Computed values

| Compound | Symmetry | Method | Result |
|---|---|---|---|
| ScMgPdPt | P4mm | DFT-r2SCAN | mean Bader effective charge Q_B of Sc 1.65 e; mean Bader effective charge Q_B of Mg 1.60 e; mean Bader effective charge Q_B of Pd -1.46 e; mean Bader effective charge Q_B of Pt -1.79 e |
| Li2Sr2AsP | P-6m2, #187 | DFT-r2SCAN | mean Bader effective charge Q_B of Li 0.85 e; mean Bader effective charge Q_B of Sr 1.40 e; mean Bader effective charge Q_B of As -2.24 e; mean Bader effective charge Q_B of P -2.26 e |
| Y2Ag2Al3 | Cmcm | DFT-r2SCAN | mean Bader effective charge Q_B of Y 1.61 e; mean Bader effective charge Q_B of Ag -1.32 e; mean Bader effective charge Q_B of Al -0.19 e |
| LaMn2Si2 | I4/mmm, #139 | DFT-r2SCAN | mean Bader effective charge Q_B of La 1.48 e; mean Bader effective charge Q_B of Mn 0.36 e; mean Bader effective charge Q_B of Si -1.10 e |
| Rb3U3SnSe8 | R-3m, #166 | r2SCAN+rVV10 | mean Bader effective charge Q_B of Rb 0.80 e; mean Bader effective charge Q_B of U 1.93 e; mean Bader effective charge Q_B of Sn 0.93 e; mean Bader effective charge Q_B of Se -1.14 e |
| ZrCu2As2 | P-3m1, #164 | DFT-r2SCAN | mean Bader effective charge Q_B of Zr 1.74 e; mean Bader effective charge Q_B of Cu 0.22 e; mean Bader effective charge Q_B of As -1.09 e |
| Li4FeCr3O8 | C2/m, #12 | r2SCAN+U | mean Bader effective charge Q_B of Li 0.90 e; mean Bader effective charge Q_B of Fe 1.86 e; mean Bader effective charge Q_B of Cr 1.82 e; mean Bader effective charge Q_B of O -1.37 e |
| Ru4Al13 | C2/m, #12 | DFT-r2SCAN | mean Bader effective charge Q_B of Ru -4.87 e; mean Bader effective charge Q_B of Al 1.50 e |
| La4HfN5 | I4, #79 | DFT-r2SCAN | mean Bader effective charge Q_B of La 1.72 e; mean Bader effective charge Q_B of Hf 2.24 e; mean Bader effective charge Q_B of N -1.83 e |
| YRh2Sn | P6_3/mmc, #194 | DFT-r2SCAN | mean Bader effective charge Q_B of Y 1.74 e; mean Bader effective charge Q_B of Rh -1.02 e; mean Bader effective charge Q_B of Sn 0.30 e |
| C26H28N6O4S2 | P-1 | r2SCAN+rVV10 | mean Bader effective charge Q_B of C 0.28 e; mean Bader effective charge Q_B of H 0.12 e; mean Bader effective charge Q_B of O -1.29 e; mean Bader effective charge Q_B of N -1.31 e; mean Bader effective charge Q_B of S 1.28 e |
| Hf5In3P | P6_3/mcm, #193 | DFT-r2SCAN | mean Bader effective charge Q_B of Hf 1.20 e; mean Bader effective charge Q_B of In -1.41 e; mean Bader effective charge Q_B of P -1.76 e |
| ZrV2P | Cmcm, #63 | DFT-r2SCAN | mean Bader effective charge Q_B of Zr 1.23 e; mean Bader effective charge Q_B of V 0.36 e; mean Bader effective charge Q_B of P -1.95 e |
| HoPdAs | Pnma, #62 | DFT-r2SCAN | mean Bader effective charge Q_B of Ho 1.64 e; mean Bader effective charge Q_B of Pd -0.55 e; mean Bader effective charge Q_B of As -1.10 e |
| TaAs | I4_1md, #109 | DFT-r2SCAN | mean Bader effective charge Q_B of Ta 1.21 e; mean Bader effective charge Q_B of As -1.21 e |
| Ti3Cu2Au2 | I4/mmm, #139 | DFT-r2SCAN | mean Bader effective charge Q_B of Ti 1.10 e; mean Bader effective charge Q_B of Cu -0.41 e; mean Bader effective charge Q_B of Au -1.21 e |
| FrTl2In | P2_1/m, #11 | DFT-r2SCAN | mean Bader effective charge Q_B of Fr 0.65 e; mean Bader effective charge Q_B of Tl -0.28 e; mean Bader effective charge Q_B of In -0.08 e |
| Zr3PdPt2In3 | P-62m, #189 | DFT-r2SCAN | mean Bader effective charge Q_B of Zr 1.69 e; mean Bader effective charge Q_B of Pd -1.24 e; mean Bader effective charge Q_B of Pt -1.98 e; mean Bader effective charge Q_B of In 0.05 e |
| MnCo3Pt12 | P4/mmm | DFT-r2SCAN | mean Bader effective charge Q_B of Mn 1.13 e; mean Bader effective charge Q_B of Co 0.79 e; mean Bader effective charge Q_B of Pt -0.29 e |
| FeSi-type RuGe | - | DFT-r2SCAN | mean Bader effective charge Q_B of Ru -0.31 e; mean Bader effective charge Q_B of Ge 0.31 e |
| La2PtAg3 | Pmm2 | DFT-r2SCAN | mean Bader effective charge Q_B of La 1.55 e; mean Bader effective charge Q_B of Pt -1.31 e; mean Bader effective charge Q_B of Ag -0.60 e |
| Ta2VPt | Ama2 | DFT-r2SCAN | mean Bader effective charge Q_B of Ta 0.72 e; mean Bader effective charge Q_B of V 0.79 e; mean Bader effective charge Q_B of Pt -2.22 e |
| Zr6Pt2C | P2_1/c, #14 | DFT-r2SCAN | mean Bader effective charge Q_B of Zr 1.30 e; mean Bader effective charge Q_B of Pt -2.77 e; mean Bader effective charge Q_B of C -2.26 e |
| Ag2Al3 | P1, #1 | DFT-r2SCAN | mean Bader effective charge Q_B of Ag -0.71 e; mean Bader effective charge Q_B of Al 0.47 e |
| SrZrN2 | I-42d, #122 | DFT-r2SCAN | mean Bader effective charge Q_B of Sr 1.48 e; mean Bader effective charge Q_B of Zr 2.22 e; mean Bader effective charge Q_B of N -1.85 e |
| PdAg2Au4 | Cmmm, #65 | DFT-r2SCAN | mean Bader effective charge Q_B of Pd 0.07 e; mean Bader effective charge Q_B of Ag 0.12 e; mean Bader effective charge Q_B of Au -0.07 e |
| LaBi2F11 | Ibam | DFT-r2SCAN | mean Bader effective charge Q_B of La 2.45 e; mean Bader effective charge Q_B of Bi 2.65 e; mean Bader effective charge Q_B of F -0.70 e |
| K3YBi2Te6 | C2/m | r2SCAN+rVV10 | mean Bader effective charge Q_B of K 0.79 e; mean Bader effective charge Q_B of Y 1.88 e; mean Bader effective charge Q_B of Bi 0.91 e; mean Bader effective charge Q_B of Te -1.01 e |
| Sc2Rh5Si | Pbam | DFT-r2SCAN | mean Bader effective charge Q_B of Sc 1.58 e; mean Bader effective charge Q_B of Rh -0.74 e; mean Bader effective charge Q_B of Si 0.54 e |
| Au5Sn2Sb2 | C2/m | r2SCAN+rVV10 | mean Bader effective charge Q_B of Au -0.53 e; mean Bader effective charge Q_B of Sn 0.77 e; mean Bader effective charge Q_B of Sb 0.56 e |
| BaSb3 | C2/m, #12 | r2SCAN+rVV10 | mean Bader effective charge Q_B of Ba 1.30 e; mean Bader effective charge Q_B of Sb -0.43 e |
| Ac2Mg6Si3 | P-62m, #189 | DFT-r2SCAN | mean Bader effective charge Q_B of Ac 1.53 e; mean Bader effective charge Q_B of Si -2.90 e |